First-principles data

| formula | space group | functional | remark | mean high-frequency relative permittivity | directionally averaged long-wavelength refractive index |
|---|---|---|---|---|---|
| ScSb₃Ga₄O₁₂ | P2 | PBEsol | - | 5.084 | 2.255 |
| Ir₂Bi₂SeS | P2₁ | PBEsol | doubtful | 24.05 | 4.904 |